β-ZrF4(-111) surface, ligand transfer F* + B(CH3)3 → CH3* + BF(CH3)2, which hands CH3 to a top Zr atom (originally bonded to 6 F), 1.80 nm² cell
functional: r2SCAN+rVV10
C-Zr distance at the transition state (a bond that the reaction forms): 2.30 Å
B-F distance at the transition state (a bond that the reaction forms): 1.43 Å
B-C distance at the transition state (a bond that the reaction breaks): 2.39 Å
F-Zr distance at the transition state (a bond that the reaction breaks): 2.19 Å
lower bound on the transition state's imaginary frequency: 142 cm-1